the gas-phase dissociation MoOF4⁻ → MoF4⁻ + O was studied in ωB97M-V//ωB97X-D3(BJ) (remark: not checked against measurements; unsure, as CCSD(T) disagrees), where its E_diss at 0 K equals 6.64 eV.

the reaction ReCl5⁺(g) → ReCl4(g) + Cl⁺(g) was studied in ωB97M-V//ωB97X-D3(BJ) (remark: not checked against measurements), where its E_diss at 0 K equals 5.89 eV.

the gas-phase dissociation EtCHO⁺ → CH2CH2CHO + H⁺ (parent molecule: propanal) was studied in ωB97M-V//ωB97X-D3(BJ) (remark: not checked against measurements), where its E_diss at 0 K equals 7.91 eV.

the gas-phase dissociation SnCl2(OH2)⁺ → SnCl2 + H2O⁺ was studied in ωB97M-V//ωB97X-D3(BJ) (remark: not checked against measurements), where its E_diss at 0 K equals 4.01 eV.

Within ωB97M-V//ωB97X-D3(BJ), the gas-phase dissociation SiMe(OEt)2⁺ → Si(OEt)2⁺ + CH3 (remark: not checked against measurements) is found to have an E_diss at 0 K of 4.33 eV.

Within ωB97M-V//ωB97X-D3(BJ), gas-phase cleavage of the parent ion ReS2⁺ into the fragment ion ReS⁺ and atomic S (remark: not checked against measurements; a ground state's spin is unsure) is found to have an E_diss at 0 K of 4.49 eV.

the gas-phase reaction CrH⁻ → Cr⁻ + H was studied in ωB97M-V//ωB97X-D3(BJ) (remark: not checked against measurements; a ground state's spin is unsure; spin-contaminated), where its E_diss at 0 K equals 2.15 eV.

the gas-phase dissociation SiMe2(nBu)⁻ → SiMe(nBu) + CH3⁻ was studied in ωB97M-V//ωB97X-D3(BJ) (remark: not checked against measurements), where its E_diss at 0 K equals 3.56 eV.